Calculations on solid Hf(C14H25N2)2(NMe2)2 (C14H25N2 has SMILES CC(=NC1CCCCC1)[N-]C1CCCCC1) (molecular crystal, space group P21/c, 4 formula units per primitive cell, hypothetical packing copied from the Zr analogue) with rev-vdW-DF2 yield an average hafnium–nitrogen bond length of 2.204 Å, a minimum intermolecular H–H distance of 2.00 Å, a shortest non-bonded C...H distance between molecules of 2.81 Å and a minimum intermolecular C–C distance of 3.68 Å.